Computed values

Task: estimate the LAK on r2SCAN geometries result for an O atom (neighbours Ga at 1.83 Å (which has 3 O), In at 2.06 Å (6 O), In at 2.13 Å (5 O); 2.73 Å from the defect) at an O vacancy holding two H (charge 0; as two H on metals; the missing O was bonded to 1 In, 1 Ga and 1 Zn; nearest metals Ga at 2.0 Å, Zn at 2.2 Å, In at 2.2 Å, Ga at 3.0 Å and Zn at 3.7 Å) in amorphous InGaZnO4 of low density (4.75 g/cm³) (remark: such values missed their lab check; a learned potential made the glass).
Answer: ¹⁷O QCC (C_Q) 4.35 MHz and EFG tensor asymmetry 0.46

Task: estimate the rev-vdW-DF2 result for an ordered monolayer of the thiol C10H5F17S (R-SH → RS* + ½ H2, R = 1H,1H,2H,2H-perfluorodecyl) on unmodified molybdenum (110) (molecules packed at 2.86 per nm², 1 to a cell) (remark: this kind of calculation missed its lab check).
Answer: monolayer height, measured from the uncoated surface's highest atom to the molecules' highest atom with H omitted 12.1 Å

Task: estimate the ωB97M-V//ωB97X-D3(BJ) result for the gas-phase ion-pair formation e⁻ + SiHMe2Cl → SiHMeCl⁺ + CH3⁻ + e⁻ (remark: not checked against measurements).
Answer: thermodynamic energy threshold E_thr at 0 K 11.05 eV

Q: What does transition-state theory with Eckart tunneling on ωB97M-V//ωB97X-D3(BJ) give for the gas-phase abstraction Ni(dmap)2 + OH → Ni(CH3N(CH3)CH2CH(CH2)O)(dmap) + H2O (dmap: 1-dimethylamino-2-propoxide) (remark: not checked against measurements; overstated, as the saddle lies below the reactants)?
A: The log10(k∞/cm³ molecule⁻¹ s⁻¹) at 100 °C is -11.3, the log10(k∞/cm³ molecule⁻¹ s⁻¹) at 200 °C is -11.7, the log10(k∞/cm³ molecule⁻¹ s⁻¹) at 300 °C is -11.9 and the log10(k∞/cm³ molecule⁻¹ s⁻¹) at 400 °C is -12.1.

Task: estimate the optB88-vdW//r2SCAN+rVV10 result for the reaction O-H* + Ru(EtCp)2 → O-Ru(EtCp)* + EtCpH (Ru(EtCp)2 = bis(ethylcyclopentadienyl)ruthenium) on amorphous Al2O3 with 7.2 OH per nm² (1.11 nm² cell) (remark: not checked against measurements; one patch of a glass that a learned potential made; the slab has a lower form).
Answer: reaction energy before product desorption, relative to the separated reactants 0.00 eV, ΔEr for non-interacting reactants going to non-interacting products 1.25 eV and desorption energy of the gaseous by-product 1.24 eV

Task: estimate the harmonic transition-state theory on r2SCAN+rVV10//rev-vdW-DF2 result for SiClI3* → SiI3* + Cl* on the Si-terminated NiSi2(111) surface (remark: the same calculation in rev-vdW-DF2 missed its lab check on barriers; a lower path, on which other bonds change too, may exist).
Answer: log10(kf/s⁻¹) at 200 °C 3.1, log10(kf/s⁻¹) at 300 °C 4.9, log10(kf/s⁻¹) at 400 °C 6.2, base-10 logarithm of the per-site reverse rate constant in s⁻¹ at 300 °C and unit coverages -7.3 and log10 of the reactive sticking probability at 300 °C -6.8

Q: What does PBEsol + transition-state theory with r2SCAN vibrations give for the Cu adatom on fcc Cu(210) (ideal cut) (remark: the same calculation in r2SCAN missed its lab check; this ideal face wouldn't be stable in equilibrium)?
A: The log10 of the defect diffusivity perpendicular to [001] in cm²/s at 300 °C is -9.1.

Q: What does PBE0-D3(BJ)//ωB97X-D3(BJ) give for gaseous CoMe(CO)2 (name: dicarbonyl(methyl)cobalt) (remark: the singlet is spin-contaminated, so the true gap may differ much)?
A: The E(singlet) − E(triplet) is 0.44 eV.

Q: What does HSE06 give for the Ti_Zr defect in monoclinic ZrO2 (charge +1, spin 1/2, about C1 symmetry, nucleus: Zr with 7 O at 2.04 to 2.26 Å, 2.26 Å from the atom with the most spin) (remark: hardly checked against measurements for such a metal; a lower, rearranged state exists; the isotropic part lacks core polarization)?
A: The ⁹¹Zr dipolar hyperfine term T (A∥ = a_iso + 2T) is 0.49 MHz.

Task: estimate the r2SCAN+rVV10//rev-vdW-DF2 result for the reaction Al(CH3)F2* → AlF2* + CH3* on Al-terminated γ-TiAl(110) (remark: this method puts whole depositions too far uphill; the slab's lower magnetic state isn't used).
Answer: energy change of the surface reaction, each species adsorbed on its own 0.69 eV

Q: What does r²SCAN give for the Se_O defect in alpha-quartz SiO2 (space group P3_221) (net spin moment: 1 μB for charge -1, 0 μB for charge -2, metastable defect configuration for charge -1) (remark: one charge is never the lowest (negative U); such barriers missed their lab check, and real ones can be far lower)?
A: The electron capture barrier Eb (classical, CCD, initial charge state q = -1) is 0.29 eV and the activation barrier for capture of an electron at charge -1, Marcus model is 0.35 eV.

Q: What does r2SCAN+rVV10 give for polar orthorhombic (Pca21) HfO2 with La on 6.25% of the cation sites and compensating vacancies on 1.56% of the O sites ((111) film at +1% biaxial strain, one quasi-random Hf30La2O63 cell)?
A: The effective number of nearest neighbors of La is 6.5, the mean bond distance of La to its bonded neighbours is 2.397 Å, the effective number of nearest neighbors of Hf is 6.6, the mean bond distance of Hf to its bonded neighbours is 2.135 Å, the effective number of nearest neighbors of O is 3.3 and the mean bond distance of O to its bonded neighbours is 2.140 Å.

Task: estimate the transition-state theory on ωB97M-V//r2SCAN+rVV10 result for the reaction O-H* + HfCl4 → O-HfCl3* + HCl at a full inhibitor layer of pyrrole (bound by pyrrole + OH* → C4H4N* + H2O; 3.3 per nm²), less one molecule per cell, on amorphous HfO2 surface bearing 6.7 OH groups per nm² (at a gas pressure of 10 Pa, in a 1.19 nm² simulation cell) (remark: not checked against measurements; one patch of a glass that a learned potential made; with estimated vibrations).
Answer: log10(r_net / s⁻¹) per site at 150 °C, competing reactions neglected -5.8, log10(r_net / s⁻¹) per site at 250 °C, competing reactions neglected -2.2 and log10(r_net / s⁻¹) per site at 350 °C, competing reactions neglected 0.3

Q: What does ωB97M-V/SMD//B3LYP-D4 give for the fifth transition state in the aqueous cleavage of the Si-N bond of Si(NH2)2F-NHSiH3 (a cluster model of silicon nitride) by F⁻ (3 further explicit waters, etchant at 1 mol/L, associative path; at this point: Si-N breaks)?
A: The Wiberg bond index of the Si–N bond to the leaving group is 0.18, the charge of the central Si in Knizia's intrinsic atomic orbital scheme is 1.85 e and the q_IAO(leaving N) is -0.98 e.

Task: estimate the RPBE + Boltzmann transport with electron-phonon scattering result for CrB-type NiZr (setting with a shortest and b longest) (remark: the same calculation in r2SCAN missed its lab check on Hall coefficients for a constant mean free path; the lattice has imaginary phonons at 295 K in one or more functionals).
Answer: low-field ordinary Hall constant at 295 K for a field applied along the a direction (positive if hole-like) -2.79 ×10⁻¹⁰ m³/C, ordinary low-field Hall coefficient RH for B ∥ b at 295 K (negative for electrons) -2.23 ×10⁻¹⁰ m³/C, low-field ordinary Hall coeff. (295 K, B ∥ c, n-type negative) -2.48 ×10⁻¹⁰ m³/C, orientationally averaged weak-field ordinary Hall coefficient at 295 K -2.50 ×10⁻¹⁰ m³/C and μ_Hall (295 K, e-ph scattering only, from direction-averaged quantities) 8.4 cm²/Vs

Task: estimate the DD-RSH-CAM result for the Be_C defect in 4H-SiC (space group P6_3mc) (at the 2a Wyckoff position with 4 Si nearest neighbours, average distance 1.89 Å) (remark: a charge may not be stable).
Answer: (+1/0) thermodynamic transition level above the valence band edge 1.26 eV and (+1/0) thermodynamic transition level below the conduction band edge 2.08 eV